First-principles data

Crystal	Theory	Remark	Thermochemical threshold energy at 0 K [eV]
gas-phase dissociative electron attachment e⁻ + HfCpCl → HfCl⁻ + Cp	PBE0-D3(BJ)//ωB97X-D3(BJ)	not checked against measurements; a ground state's spin is unsure	4.19